Computed values

gaseous Ge(NH2)⁺, singlet, cation of: amidogermanium; ωB97X-D3(BJ); Ge–N distance 1.757 angstrom
second transition state in the aqueous cleavage of the Ge-N bond of Ge(OH)3-NHGeH3 (a cluster model of germanium oxynitride) by OH⁻, 3 further explicit waters, etchant at 1 mol/L, associative path; at this point: H transfer; B3LYP-D4/C-PCM; Ge–N_LG distance (LG: leaving group) 1.927 angstrom; magnitude of the imaginary vibrational frequency 376 cm-1
first intermediate in the aqueous cleavage of the Ge-N bond of Ge(OH)3-NH2 (a cluster model of the oxidised surface of a nitride of Ge) by OH⁻, 3 further explicit waters, etchant at 1 mol/L, associative path; at this point: adduct; B3LYP-D4/C-PCM; Ge–N_LG distance (LG: leaving group) 1.862 angstrom